Calculated properties

- Cd5SSe2Te2(010) surface [#8], 4.4 Å film: HSE06 average nearest-neighbor distance ⟨d_NN⟩ 2.575 Å, slab thickness between the outermost nuclei 3.319 Å, minimum distance between any two atoms 2.461 Å
- AuInSSe [#8]: GGA-PBEsol θ_D from elastic constants 144.4 K